Calculated properties

Within LAK on r2SCAN geometries, an O atom (bonded to 1 In and 2 Ga at 1.85 to 2.21 Å) in amorphous InGaZnO_x (In/Ga/Zn molar ratio 1/4/1) (sample 7, generated by quenching, no defect introduced) (remark: such values missed their lab check; a learned potential made the glass) is found to have a ¹⁷O QCC (C_Q) of 5.00 MHz.
Within LAK on r2SCAN geometries, an O atom (bonded to 3 Ga; 3.36 Å from the defect) at an O vacancy (charge 0; the missing O was bonded to 1 In and 2 Ga; nearest metals In at 1.8 Å, Ga at 1.8 Å, Ga at 3.0 Å, Ga at 3.1 Å and Ga at 3.5 Å) in a-In-Ga-O (cation ratio In:Ga = 1:5) (remark: such values missed their lab check; a learned potential made the glass) is found to have a ¹⁷O QCC (C_Q) of 5.61 MHz.
An O atom (bonded to 2 In and 2 Zn at 1.99 to 2.19 Å) in a-In-Zn-O (cation ratio In:Zn = 1:2) (sample 3, generated by quenching, no defect introduced) was studied in LAK on r2SCAN geometries (remark: such values missed their lab check; a learned potential made the glass), where its ¹⁷O QCC (C_Q) equals -2.75 MHz.
An O atom (bonded to 1 In and 3 Zn; 3.09 Å from the defect) at interstitial H (charge +1; as a hydroxyl; nearest metals Zn at 2.4 Å, Zn at 2.4 Å, Zn at 2.6 Å, In at 2.6 Å and In at 2.9 Å) in a-In-Zn-O (cation ratio In:Zn = 1:3) was studied in HSE06 on r2SCAN geometries (remark: such values missed their lab check; a learned potential made the glass; the sign means little, as η is near 1), where its ¹⁷O QCC (C_Q) equals 1.67 MHz.
An O atom (neighbours Ga at 1.82 Å (which has 4 O), Ga at 1.87 Å (4 O), In at 2.24 Å (6 O); 2.72 Å from the defect) at an O vacancy holding one H (charge +1; as H on metal; the missing O was bonded to 2 Ga and 1 Zn; nearest metals Ga at 1.6 Å, Zn at 2.6 Å, Ga at 2.7 Å, Ga at 2.9 Å and Ga at 3.1 Å) in amorphous InGaZnO_x (In/Ga/Zn molar ratio 1/2/1) was studied in LAK on r2SCAN geometries (remark: such values missed their lab check; a learned potential made the glass), where its ¹⁷O QCC (C_Q) equals 5.11 MHz and its EFG asymmetry parameter η equals 0.47.
An O atom (bonded to 3 In; 3.33 Å from the defect) at interstitial H (charge -1; as a hydroxyl; nearest metals Zn at 2.3 Å, Zn at 2.6 Å, In at 2.7 Å, In at 2.7 Å and In at 3.0 Å) in a-In-Zn-O (cation ratio In:Zn = 5:1) was studied in LAK on r2SCAN geometries (remark: such values missed their lab check; a learned potential made the glass; it may ionize in a larger cell; metals trap two of the electrons, and in HSE06 such forms are almost never as stable as charge +1; includes a lasting rearrangement of the glass), where its ¹⁷O QCC (C_Q) equals 3.33 MHz.
An O atom (bonded to 4 In; 3.24 Å from the defect) at an O vacancy (charge 0; the missing O was bonded to 4 In; nearest metals In at 1.9 Å, In at 2.1 Å, In at 2.3 Å, In at 2.8 Å and In at 3.9 Å) in In2O3 in the amorphous phase was studied in LAK on r2SCAN geometries (remark: such values missed their lab check; a learned potential made the glass; the structure isn't a minimum in HSE06; it may ionize in a larger cell), where its ¹⁷O QCC (C_Q) equals 2.97 MHz.
Within DFT (r2SCAN), an O atom (bonded to 4 Zn; 2.96 Å from the defect) at interstitial H (charge -1; as a hydroxyl; nearest metals Zn at 2.4 Å, Zn at 2.4 Å, Zn at 2.5 Å, Zn at 2.6 Å and Zn at 2.6 Å) in amorphous In-Zn oxide (In:Zn = 1:5) (remark: such values missed their lab check; a learned potential made the glass; it may ionize in a larger cell; metals trap two of the electrons, and in HSE06 such forms are almost never as stable as charge +1; includes a lasting rearrangement of the glass) is found to have a ¹⁷O QCC (C_Q) of -2.19 MHz and an EFG asymmetry parameter η of 0.07.
An O atom (bonded to 3 In and 1 Ga; to 4 In and 1 Ga without the defect; 3.13 Å from the defect) at interstitial H (charge -1; as H on metal; nearest metals In at 1.8 Å, In at 1.9 Å, In at 2.9 Å, In at 3.0 Å and Ga at 3.7 Å) in a-In-Ga-O (cation ratio In:Ga = 2:1) was studied in DFT (r2SCAN) (remark: such values missed their lab check; a learned potential made the glass; usually not the lowest form at this charge), where its ¹⁷O QCC (C_Q) equals 1.96 MHz and its EFG asymmetry parameter η equals 0.80.
Within DFT (r2SCAN), an O atom (bonded to 3 In and 1 Zn; 3.60 Å from the defect) at interstitial H (charge +1; as a hydroxyl; nearest metals Zn at 2.5 Å, In at 2.6 Å, In at 2.7 Å, In at 3.1 Å and Zn at 3.1 Å) in a-In-Zn-O (cation ratio In:Zn = 2:1) (remark: such values missed their lab check; a learned potential made the glass; includes a lasting rearrangement of the glass) is found to have a ¹⁷O QCC (C_Q) of 2.41 MHz and an EFG asymmetry parameter η of 0.27.
Within DFT (r2SCAN), an O atom (bonded to 2 Ga and 1 Zn; 3.05 Å from the defect) at an O vacancy (charge +2; the missing O was bonded to 1 Ga and 2 Zn; nearest metals Ga at 2.3 Å, Zn at 2.4 Å, Zn at 2.9 Å, Ga at 2.9 Å and Ga at 3.1 Å) in amorphous Ga-Zn oxide (Ga:Zn = 1:1) (remark: such values missed their lab check; a learned potential made the glass) is found to have a ¹⁷O QCC (C_Q) of 4.29 MHz and an EFG asymmetry parameter η of 0.20.
An O atom (bonded to 3 In; 1.97 Å from the defect) at interstitial H (charge -1; as a hydroxyl; nearest metals Ga at 2.4 Å, Ga at 2.4 Å, In at 3.0 Å, In at 3.0 Å and Zn at 3.3 Å) in amorphous In-Ga-Zn oxide (In:Ga:Zn = 3:1:1) was studied in HSE06 on r2SCAN geometries (remark: such values missed their lab check; a learned potential made the glass; metals trap two of the electrons, and in HSE06 such forms are almost never as stable as charge +1; includes a lasting rearrangement of the glass), where its ¹⁷O QCC (C_Q) equals 4.36 MHz.
An O atom (bonded to 1 Ga and 2 Zn; 2.66 Å from the defect) at an O vacancy with one H 3.5 Å away (charge -1; as H on metal; the missing O was bonded to 2 Ga and 1 Zn; the metals nearest to the vacant site are Ga at 1.3 Å, Ga at 1.8 Å, Zn at 2.1 Å, Ga at 3.2 Å and Ga at 3.5 Å) in a-Ga-Zn-O (cation ratio Ga:Zn = 2:1) was studied in LAK on r2SCAN geometries (remark: such values missed their lab check; a learned potential made the glass; metals trap two of the electrons), where its ¹⁷O QCC (C_Q) equals -5.24 MHz.
An O atom (bonded to 1 In and 2 Zn; 2.85 Å from the defect) at an O vacancy holding one H (charge +1; as H on metal; the missing O was bonded to 3 In and 1 Ga; nearest metals Ga at 1.7 Å, In at 2.4 Å, In at 2.4 Å, In at 2.8 Å and Zn at 3.5 Å) in amorphous InGaZnO_x (In/Ga/Zn molar ratio 5/1/6) was studied in DFT (r2SCAN) (remark: such values missed their lab check; a learned potential made the glass), where its ¹⁷O QCC (C_Q) equals 4.37 MHz and its EFG asymmetry parameter η equals 0.59.
An O atom (bonded to 2 Ga and 1 Zn; 3.60 Å from the defect) at interstitial H (charge -1; as H on metal; nearest metals Ga at 1.5 Å, Ga at 2.5 Å, Ga at 2.7 Å, In at 2.9 Å and In at 3.2 Å) in amorphous InGaZnO_x (In/Ga/Zn molar ratio 2/3/1) was studied in LAK on r2SCAN geometries (remark: such values missed their lab check; a learned potential made the glass; usually not the lowest form at this charge), where its ¹⁷O QCC (C_Q) equals 4.28 MHz.
Within DFT (r2SCAN), an O atom (bonded to 2 Ga and 1 Zn; 4.00 Å from the defect) at interstitial H (charge -1; as H on metal; nearest metals Ga at 1.7 Å, Ga at 1.9 Å, Ga at 2.7 Å, Ga at 3.3 Å and Ga at 3.4 Å) in amorphous Ga-Zn oxide (Ga:Zn = 5:1) (remark: such values missed their lab check; a learned potential made the glass; usually not the lowest form at this charge) is found to have a ¹⁷O QCC (C_Q) of 6.14 MHz and an EFG asymmetry parameter η of 0.34.